DFT results

CHNH* on Pt(111)
functional: rev-vdW-DF2
shortest C–Pt bond length between adsorbate and surface: 1.96 Å
shortest N–Pt bond length between adsorbate and surface: 2.04 Å
internal C-H bond length of the adsorbate: 1.10 Å
internal C-N bond length of the adsorbate: 1.29 Å
internal N-H bond length of the adsorbate: 1.02 Å